Computed values

[r²SCAN] ditantalum pentoxide [I4_1/amd]: net magnetic moment μ = 0.00 μB per atom
[r2SCAN+rVV10] LiMg2AlTe4 [I-42m]: net magnetic moment μ = 0.00 μB per atom